formula & space group & case & theory & remark & result \\
\hline
clean (0001) facet of α-Al2O3 & - & ligand transfer O* + COF2 → O-COF* + F*, which hands F to a top Al atom (originally bonded to 3 O), surface area of 1.37 nm² per cell & transition-state theory on RPBE//r2SCAN+rVV10 & not checked against measurements; a barrierless path may exist; a higher saddle may lie on the way; the saddle covers only a later part of the step & log10 of the rate constant of crossing the barrier in s⁻¹ (from the adsorbed state, 150 °C) 9.9; log10 of the rate constant of crossing the barrier in s⁻¹ (from the adsorbed state, 250 °C) 10.3; log10 of the rate constant of crossing the barrier in s⁻¹ (from the adsorbed state, 350 °C) 10.6 \\
Si-terminated (112) slab of tetragonal WSi2 with Ir substituted at one Si site 4.4 Å below the surface & - & - & rev-vdW-DF2 & - & height of Ir above the clean surface's top atoms -4.23 Å; displacement of Ir from the lattice site 0.22 Å; distance from Ir to the nearest Si 2.54 Å; distance from Ir to the nearest W 2.55 Å; Bader charge of Ir -0.99 e; largest displacement of a host atom 0.26 Å \\
α-cristobalite SiO2(101) at a hydroxyl coverage of 4.9 nm⁻² (one OH per silanol Si) & - & reaction Sn-O-H* + AlMe3 → Sn-O-AlMe2* + CH4 (next cycle's ligand exchange; following O-H* + SnCl4 → O-SnCl3* + HCl and then O-SnCl3* + H2O → O-SnCl2(OH)* + HCl and then O-SnCl2(OH)* + H2O → O-SnCl(OH)2* + HCl and then O-SnCl(OH)2* + H2O → O-Sn(OH)3* + HCl; the grafted Sn is bonded to one O and one OH of the surface), in-plane supercell area of 1.63 nm² & transition-state theory on r2SCAN+rVV10 & this method missed its lab check on barriers; the starting surface has a lower form & log10 of the rate constant of crossing the barrier in s⁻¹ (from the adsorbed state, 100 °C) 5.9; log10 of the rate constant of crossing the barrier in s⁻¹ (from the adsorbed state, 200 °C) 7.3; log10 of the rate constant of crossing the barrier in s⁻¹ (from the adsorbed state, 300 °C) 8.1; log10 of the rate constant of crossing the barrier in s⁻¹ (from the adsorbed state, 400 °C) 8.8 \\
unsupported 8-cation-layer ZrO2 (011) slab cleaved from the centrosymmetric orthorhombic Pbcn phase & - & 5.0 x 5.6 x 5.2 Å reference cell for hkl, uncovered surfaces & r2SCAN+rVV10 & not checked against measurements; the Pbcn crystal isn't quite a minimum; it may have no barrier to the lower form; only metastable; the k-mesh can miss a band edge & electron affinity (from the bulk band edge, mean of both faces) 1.29 eV \\
zincite (ZnO) & - & S substitutional on O (S_O), spin-polarized, total moment 0 μB at charge state +2 and 1 μB at charge state +1 & hybrid DFT (HSE06) & one charge is never the lowest (negative U); one vibration describes it poorly; from an extrapolated curve; such barriers missed their lab check, and real ones can be far lower & classical capture barrier from the configuration-coordinate curves (electron capture at charge +2) 0.07 eV; Marcus capture barrier (electron capture at charge +2) 0.01 eV; Marcus capture barrier (hole capture at charge +1) 0.56 eV \\
hydroxylated bixbyite Y2O3(111), with 3.1 bridging OH per nm² & - & etch step *Y + *OH + HF(g) + HF(g) → *Y-F + HF(g) + H2O(g) (HF turning OH into H2O, with a second HF as the proton's relay), surface area of 1.94 nm² per cell & r2SCAN+rVV10 & not checked against measurements; the product is barely a minimum & reaction energy (from the separated reactants to the adsorbed products, before desorption) -2.52 eV; desorption energy of both gaseous products 1.88 eV \\
the gas-phase abstraction Sb(N(CH3)2)3 + O → Sb(CH3NCH2)(N(CH3)2)2 + OH & - & - & ωB97X-D3(BJ) & - & activation entropy at 298 K and 1 bar (from separated reactants, triplet path) -107.3 J/(mol K); zero-point contribution to the activation enthalpy (from separated reactants, triplet path) -15.8 kJ/mol \\
near-interfacial H_i defect in an a-Al2O3/a-Si3N4 stack & - & 1.1 Å deep in the amorphous Si3N4 measured from interface #2, number of bonds: 1 to O for charge +1 e, 1 to Al and 1 to Si for charge -1 e & HISS & one site in one model; shallow levels aren't counted; its depth differs with its charge & stable charge with the Fermi level at the VBM of amorphous Si3N4 1 e; stable charge with the Fermi level at the CBM of amorphous Si3N4 -1 e \\
amorphous In-Ga-Zn-O (In:Ga:Zn = 2:3:1) & - & O atom (bonded to 2 In, 1 Ga and 1 Zn; 3.01 Å from the defect) at an O vacancy (charge 0; the missing O was bonded to 2 In and 2 Ga; nearest metals Ga at 1.6 Å, In at 1.8 Å, In at 2.5 Å, Ga at 2.8 Å and Zn at 2.9 Å) & LAK on r2SCAN geometries & such values missed their lab check; a learned potential made the glass; the sign means little, as η is near 1 & quadrupole coupling C_Q of ¹⁷O -2.27 MHz \\
uncovered (111) face of copper & - & B atom (in BCl2; bonded to 2 Cl, and to 3 Cu of the surface) of the adsorbed product of the step BCl3 → BCl2* + Cl*, surface concentration Γ = 1.14 nm⁻² & RPBE ΔSCF on r2SCAN+rVV10 geometries & its lab check passed, but had no case like this; the product may have lower forms & core-level B 1s binding energy (from the Fermi level, calibrated to one measured line) 190.56 eV \\
dimerized Ge(100)-(2×1) surface with one Cl per dimer atom, after 12.5 O/nm² are adsorbed & - & removal of one surface atom as GeCl(g), surface area of 1.28 nm² per cell & rev-vdW-DF2//r2SCAN+rVV10 & not checked against measurements; a rebuilt layer, which a real surface needn't reach; an upper bound & removal energy (at the easiest site found, with any ligands taken from the surface) 3.38 eV \\
(-111)-oriented monoclinic HfO2 after surface hydroxylation (2.3 × 10¹⁴ terminal and 2.3 × 10¹⁴ bridging OH groups/cm²) & - & surface Hf atom (bonded to 6 O, and to N of the adsorbate; 1.6 Å below the adsorbate-free surface's top heavy atom) beside the adsorbed product of the step O-Ta(NMe2)4* + H2O → O-Ta(NMe2)3(OH)* + HNMe2 (earlier: Ta(NMe2)5 binds at O-H and loses NMe2 as HNMe2), surface concentration Γ = 0.76 nm⁻² & HSE06 ΔSCF on r2SCAN+rVV10 geometries & its lab check passed, but had no case like this; its calibration, in a metal, may not carry over; the product may have lower forms; less sure for a transition metal in a compound & core-level Hf 4f7/2 binding energy (from the vacuum level of the adsorbate-free surface, calibrated to one measured line) 21.22 eV \\
reaction Ru(EtCp)(dmpd)* → Ru(CH3C(CH2)CHC(CH2)CH2)(EtCp)* + H* on Ru(10-15) precovered with 5.9 NH per nm² & - & 1.69 nm² cell, dmpd: 2,4-dimethylpentadienyl & RPBE//rev-vdW-DF2 & the layer rearranges into a higher form than its reference, and a lower one may exist; the barrier may be far too high, as the path may not begin at the reactant's lowest pose; the search may have missed a lower arrangement of the layer; the reactant is unbound in this method, so this means little & activation barrier from the adsorbed reactant 2.02 eV \\
amorphous GaZnO_x (Ga/Zn = 2/1) & - & O atom (neighbours Ga at 1.85 Å (which has 4 O), Ga at 1.92 Å (4 O), Zn at 1.95 Å (3 O); 1.98 Å from the defect) at an O vacancy (charge +2; the missing O was bonded to 2 Ga and 1 Zn; nearest metals Ga at 2.3 Å, Zn at 2.3 Å, Ga at 2.4 Å, Ga at 3.1 Å and Ga at 3.4 Å) & HSE06 on r2SCAN geometries & such values missed their lab check; a learned potential made the glass & quadrupole coupling C_Q of ¹⁷O 5.69 MHz; field-gradient asymmetry η 0.49 \\
amorphous GaZnO_x (Ga/Zn = 1/5) & - & O atom (bonded to 4 Zn; 3.59 Å from the defect) (the lower in coupling of 2 such) at interstitial H (charge -1; as a hydroxyl; nearest metals Zn at 2.3 Å, Zn at 2.5 Å, Zn at 2.8 Å, Zn at 3.0 Å and Zn at 3.4 Å) & DFT (r2SCAN) & such values missed their lab check; a learned potential made the glass; metals trap two of the electrons, and in HSE06 such forms are almost never as stable as charge +1; includes a lasting rearrangement of the glass & quadrupole coupling C_Q of ¹⁷O -2.44 MHz; field-gradient asymmetry η 0.76 \\
interstitial hydrogen in amorphous indium niobium oxide (In:Nb = 5:1) & - & - & DD-PBE0 & a learned potential made the glass; not checked against measurements; only 4 of 12 sites gave a value; in r2SCAN it would probably ionise first at some sites & standard deviation over sites of the lowest single-hop barrier (charge -1, from H on metal to a hydroxyl) 0.33 eV \\
amorphous In-Ga-Zn oxide (In:Ga:Zn = 5:1:6) & - & O atom (bonded to 2 In and 1 Ga; to 3 In and 1 Ga without the defect; 3.43 Å from the defect) at interstitial H (charge -1; as a hydroxyl; nearest metals Zn at 2.6 Å, In at 2.7 Å, Ga at 2.8 Å, Zn at 2.8 Å and In at 2.8 Å) & DFT (r2SCAN) & such values missed their lab check; a learned potential made the glass; it may ionize in a larger cell; metals trap two of the electrons, and in HSE06 such forms are almost never as stable as charge +1 & quadrupole coupling C_Q of ¹⁷O 4.26 MHz; field-gradient asymmetry η 0.57 \\
Ta-terminated (0001) face of θ-TaN & - & ordered monolayer of the amine C4H11N (R-NH2 → RNH2*, R = butyl), surface density 4.48 molecules per nm², 1 in each cell & r2SCAN+rVV10 on rev-vdW-DF2 geometries & not checked against measurements & work function of the uncoated surface 5.25 eV \\
wurtzite GaN & P63mc & Al on Ga's site next to Si on Ga's site, charge +1, Cs symmetry, local vibrational mode: the highest of 9 found about its light atoms, mainly a stretch of N-Si & DFT (r2SCAN) & further local modes may be missing; may lie within the host's longitudinal optical band & share of the mode's kinetic energy (on an N 1.78 Å from the defect's Si) 0.58; share of the mode's kinetic energy (on the defect's Si) 0.21; angle of the motion from the c axis (for the defect's Si) 75 degrees \\
titanium aluminum nitride TiAlN2 & I4_1/amd & Ar at a vacancy trap on the Al sublattice & RPBE on rescaled r2SCAN geometries & not checked against measurements; the small cell strains the interstitial, raising its energy; the lone vacancy reconstructs, with one Ti atom moved from its own site to a site of Al & log10 of the vacancies per host atom needed to trap half of the Ar (100 °C) -65.2; log10 of the vacancies per host atom needed to trap half of the Ar (400 °C) -36.1; log10 of the vacancies per host atom needed to trap half of the Ar (800 °C) -22.6 \\
2H-WS2 & P63/mmc & vacancy of W, net spin 0 μB at charge 0 and 1 μB at charge -1 & hybrid DFT (HSE06) & such energies were too low in their lab check & vertical emission energy if radiative (electron capture at charge 0) 1.19 eV; vertical photoionization energy (electron release from charge -1) 1.36 eV; vertical emission energy if radiative (hole capture at charge -1) 0.16 eV; vertical photoionization energy (hole release from charge 0) 0.32 eV \\
bulk ZnSe (F-43m) in which 1.56% of the selenium sites are occupied by phosphorus (impurity density 3.4×10²⁰ cm⁻³) & - & periodically repeated neutral dopants, lattice constants fixed at the undoped r2SCAN values, no SOC & DFT (r2SCAN) & not checked against measurements & Fermi level below the valence band edge (undoped host with as many holes in jellium) 0.091 eV \\
Ca- and Ta-codoped o-ZrO2 (Pca2₁), Ca at 6.25% and Ta at 12.5% of the cation sublattice & - & 0 GPa, Zr26Ta4Ca2O64 quasirandom supercell, single configuration, single domain, 1-axis on the long axis, 3-axis on the polarization vector as defined from cubic fluorite & DFT (PBEsol) & not checked against measurements & elastic constant C11 330 GPa; elastic constant C22 363 GPa; elastic constant C33 361 GPa; elastic constant C23 127 GPa; elastic constant C13 110 GPa; elastic constant C12 132 GPa \\
threefold-coordinated As with a dangling bond, bonded to one As, one Ga and one In, near the interface of Al2O3 on the As-terminated In0.5Ga0.5As(001) surface & - & 1.4 Å into the In0.5Ga0.5As from interface 2, the lower As-terminated (001) face of In0.5Ga0.5As against Al2O3, total charge 0, reaction: As-H → H in one of that atom's back bonds & RPBE & one path at one site in one model; the bonds that change differ from those named; not checked against measurements & reverse barrier 1.22 eV \\
[Pd(CH2N5)(OH)(H2O)2] (solvent: water) & - & square planar, singlet, ligand bound by 1 ring N; ligand, in any protonation state: 5-aminotetrazolate & ωB97M-V/SMD//B3LYP-D4 with no outer waters & - & Wiberg bond order from Pd to the ligand's ring N 0.46; Wiberg bond order from Pd to hydroxide 0.52; lowest Wiberg bond order from Pd to water 0.23; highest Wiberg bond order from Pd to water 0.24 \\
W diffusion along the Σ11 (332)[1-10] symmetric tilt grain boundary in bcc Mo & - & - & RPBE & the same calculation in r2SCAN missed its lab check & activation energy including any defect formation (along [1-10]) 3.17 eV; activation energy including any defect formation (along [11-3]) 2.82 eV; activation energy in the easiest direction minus the bulk's -1.39 eV; activation energy in the easiest direction minus the bulk's, plus the segregation energy -1.38 eV \\
gaseous Zn2Br4 in the saturated vapor over solid ZnBr2 & - & framework structure, space group I41/acd, 16 formula units per primitive cell & rev-vdW-DF2 & this method missed its lab check on differences between like compounds; melting and decomposition are ignored; this functional's sublimation energies depend on the pseudopotentials & mole fraction (at the temperature where the vapor pressure is 1 Torr) 0.0046 \\
gaseous Hf(OSiF(OSiH3)2)(MeCp)2(CH3) & - & - & ωB97X-D3(BJ) & - & dipole moment 3.32 D \\
ordinary bond between two Si atoms with extra N close to where SiO2 meets the (001) face of silicon (interface model 3) & - & 1.6 Å from interface 1 on the Si side & HISS & one site in one model; a metastable level in HSE06; its rebonding leaves an atom further out short of a bond; the same calculation in HSE06 missed its lab check & transition level above valence band of Si (0/-1) 0.99 eV \\
shorted FeCAP made of (001)-oriented Pca21 Hf0.5Zr0.5O2 and Mo(110) electrodes & - & 8 cation planes thick, ordered alloy, bcc Mo strained to fit the film, abrupt single-domain model, polarization counted from cubic fluorite, with Al in place of the metal of the electrode's first plane at its top interface, polarized toward the top interface, planes counted from the interface that the polarization points away from & r2SCAN+rVV10 & not checked against measurements & mean cation Bader charge in cation plane 1 2.43 e; mean cation Bader charge in cation plane 2 2.67 e; mean cation Bader charge in cation plane 3 2.67 e; mean cation Bader charge in cation plane 4 2.67 e; mean cation Bader charge in cation plane 5 2.67 e; mean cation Bader charge in cation plane 6 2.67 e \\
Si(111), with one H on each top Si atom & - & etch step (*Si)GeHCl2 + H(g) → *Si• + GeH2Cl2(g) (H• breaking the last Ge-Si back bond, from the Ge side), 1.15 nm² cell & HSE06-D3(BJ)//r2SCAN+rVV10 & not checked against measurements & adsorption energy before reaction (negative if bound) -0.02 eV; reaction energy (from the separated reactants to the separated products) -0.44 eV \\
the reaction SiH2Cl2* → SiH2Cl* + Cl* on Co/Si-terminated CoSi(100) precovered with 0.6 iPr-dad per nm² & - & 1.56 nm² cell, iPr-dad: 1,4-diisopropyl-1,4-diazabutadiene & optB88-vdW//rev-vdW-DF2 & the same calculation in rev-vdW-DF2 missed its lab check on clean surfaces' barriers; the barrier may be far too high, as the path may not begin at the reactant's lowest pose & reverse activation barrier from the separately adsorbed products 0.61 eV; energy of the transition state relative to the gas-phase reactant -1.42 eV \\